DFT results

amorphous phase of In-Ga-Zn-O with 1:3:6 cation stoichiometry, Zn atom (bonded to 3 O and 1 H; to 4 O without the defect; 1.85 Å from the defect) at interstitial H (charge -1; as H on metal; nearest metals Zn at 1.6 Å, Zn at 1.8 Å, Ga at 2.5 Å, Zn at 3.1 Å and In at 3.2 Å) | DFT-r2SCAN (remark: not checked against measurements; a learned potential made the glass; usually not the lowest form at this charge; without the cell's charged background, about 0.2 eV higher per unit of positive charge; with the core hole its sign may differ) | initial-state Zn 1s core-level binding energy shift relative to the Zn average in the defect-free film: 0.36 eV | defect-induced initial-state shift in the Zn 1s binding energy of the same atom: 0.11 eV